Calculations on InLi3Se2 (Cmme) with SevenNet-l3i5 (machine-learned potential) (remark: without LO-TO splitting) yield a highest optical phonon frequency at Γ of 458 cm⁻¹.
With GGA-PBE, we obtain for RuNiCu (I4mm, no. 107) (+1.5% [100] uniaxial strain, lateral dimensions fixed) a mean distance to the closest neighbouring atom of 2.555 Å, a shortest bond length from Cu to its first coordination sphere of 2.580 Å and a maximum first-shell bond length around copper of 2.702 Å.
Calculations on PbGa2O4 (Cc, no. 9) (biaxially strained by +0.75% in the (001) plane) with GGA-PBE (remark: doubtful) yield an effective mass of electrons of 0.84 m₀.
With MACE-MPA-0 (machine-learned potential), we obtain for BaHfSe2 (R3m, no. 160) a C44 of 6.81 GPa and a Hill-averaged Poisson ratio of 0.462.
Calculations on KLaHf2O6 (Amm2, no. 38) with GW (G0W0 from PBEsol) yield a computed minimum direct band gap of 5.673 eV.
Calculations on HfSnSe2Te2 (Pm) (+2.4% biaxial strain in the (100) plane) with r2SCAN+rVV10 (remark: doubtful) yield a strain energy of 10.42 meV/atom.
Calculations on VSnS4 (Cmmm, no. 65) (external pressure of 1 GPa) with AM05 yield a net spin moment of 0.17 μ_B/atom.
With GGA-PBEsol, we obtain for Ca2TiZrO6 (P4/mcc) a D_calc of 4.352 g cm⁻³, a mean distance to the closest neighbouring atom of 2.064 Å, a lattice parameter along the a axis of 5.471 Å, a lattice parameter c of 8.039 Å and a mean bond length between the Ca site and its 12 nearest neighbours of 2.790 Å.